amorphous In-Ga-Zn-O (In:Ga:Zn = 1:1:2), O atom (neighbours Zn at 1.95 Å (which has 4 O), In at 2.16 Å (5 O), In at 2.17 Å (5 O); 3.26 Å from the defect) at an O vacancy holding one H (charge 0; as H on metal; the missing O was bonded to 1 In, 1 Ga and 2 Zn; nearest metals In at 2.0 Å, In at 2.0 Å, Zn at 2.1 Å, Ga at 2.6 Å and Zn at 3.3 Å)
functional: HSE06 on r²SCAN geometries
remark: a learned potential made the glass; it may ionize in a larger cell; this form is never the stable one in HSE06
net s spin on the atom (in its PAW sphere): 0.010 electrons
net p spin on the atom (in its PAW sphere): 0.040 electrons

MoO(NH2)Cl* → MoO(NH)Cl* + H* on the Mo/N-terminated β-Mo2N(001) surface
functional: optB88-vdW//rev-vdW-DF2
remark: the same calculation in rev-vdW-DF2 missed its lab check
activation barrier from the adsorbed reactant: 1.40 eV

gaseous InH(NH2)2, name: diamidohydridoindium
functional: ωB97M-V without VV10//ωB97X-D3(BJ)
dipole moment: 1.08 D

Au_3 cluster on the clean GaAs(110) surface, lowest form found, unreacted with the surface
functional: DFT-PBEsol
remark: the same calculation in r2SCAN+rVV10 missed its lab check
binding energy per atom against isolated adatoms (positive if bound): 0.61 eV
energy to detach one atom as an isolated adatom: 0.74 eV
energy per atom relative to the bulk metal: 0.62 eV
binding energy per atom against free atoms (positive if bound): 3.12 eV

baddeleyite-type HfO2, interstitial Cu (Cu_i), net spin 1 μB at charge +2 and 0 μB at charge +1
functional: DFT-r2SCAN
remark: one vibration describes it poorly; the host also self-traps holes; such barriers missed their lab check, and real ones can be far lower
classical capture barrier from the configuration-coordinate curves (hole capture at charge +1): 0.00 eV
Marcus capture barrier (hole capture at charge +1): 0.00 eV

gas-phase reaction HfCl4 + SiF(OSiH3)3 → HfCl3F + SiCl(OSiH3)3, second reactant: a molecular model of a fluoride; surface modeled: silica
functional: ωB97M-V//ωB97X-D3(BJ)
remark: another of the model's groups binds in the highest saddle, which may lie too low
Eckart tunneling factor at the highest transition state (100 °C): 1
Eckart tunneling factor at the highest transition state (200 °C): 1
Eckart tunneling factor at the highest transition state (300 °C): 1
Eckart tunneling factor at the highest transition state (400 °C): 1

W (#229), I_i migration, under 1 bar of I2, as if the solution stayed dilute and no compound formed
functional: RPBE + harmonic transition-state theory on rescaled r²SCAN geometries and vibrations
remark: not checked against measurements; the small cell strains the interstitial, raising its energy; the small cell strains the saddle, raising its energy
log10 of the permeability in atoms/(m s) (100 °C): -179.6
log10 of the permeability in atoms/(m s) (400 °C): -92.0
log10 of the permeability in atoms/(m s) (800 °C): -51.3

amorphous In-Ga-Zn oxide (In:Ga:Zn = 1:3:6), Zn atom (bonded to 4 O; 3.87 Å from the defect) at an O vacancy holding two H (charge +2; as one H on metal and a hydroxyl; the missing O was bonded to 1 Ga and 3 Zn; nearest metals Ga at 1.7 Å, Zn at 2.0 Å, Zn at 2.1 Å, Zn at 2.4 Å and Ga at 3.3 Å)
functional: HSE06 on r²SCAN geometries
remark: such values missed their lab check; a learned potential made the glass; includes a lasting rearrangement of the glass
quadrupole coupling C_Q of ⁶⁷Zn: -27.0 MHz

interstitial H in amorphous In-Ga-Zn-O with an In:Ga:Zn atomic ratio of 1:4:1, 174-atom sample no. 4
functional: HISS + transition-state theory with r²SCAN prefactors
remark: a learned potential made the glass; the activation energy is too high, to judge by measurements
log10 of the defect's diffusivity in cm²/s (charge +1, at 100 °C): -24.4
log10 of the defect's diffusivity in cm²/s (charge +1, at 200 °C): -19.7
log10 of the defect's diffusivity in cm²/s (charge +1, at 300 °C): -16.7
log10 of the defect's diffusivity in cm²/s (charge +1, at 400 °C): -14.6

InGaZnO4 (amorphous, low density, 5.24 g/cm³), Zn atom (neighbours O at 1.93, 1.94 and 2.06 Å; nearest metal Zn at 2.86 Å; 1.97 Å from the defect) at an O vacancy (charge +1; the missing O was bonded to 1 Ga and 2 Zn; nearest metals Ga at 1.8 Å, Zn at 2.0 Å, Zn at 2.2 Å, Zn at 3.0 Å and Ga at 3.6 Å)
functional: DFT-r2SCAN
remark: a learned potential made the glass; this form is never the stable one in HSE06
net s spin on the atom (in its PAW sphere): 0.029 electrons
net p spin on the atom (in its PAW sphere): 0.030 electrons
net d spin on the atom (in its PAW sphere): 0.007 electrons

periodic bulk crystal of AlF3 (R-3c), etch reaction AlF3(s) + en(g) → AlF3(en)(g) (en = ethylenediamine)
functional: RPBE//r²SCAN+rVV10
remark: only r2SCAN+rVV10 has a lab check's verdict
overall reaction energy per atom removed: 0.28 eV

gas-phase dissociative electron attachment e⁻ + Ru(dmae) → Ru + dmae⁻, dmae: 2-dimethylaminoethoxo
functional: r²SCAN-D4//ωB97X-D3(BJ)
remark: not checked against measurements; a ground state's spin is unsure; an atom's spin-orbit lowering may be too small
thermochemical threshold energy at 0 K: 1.55 eV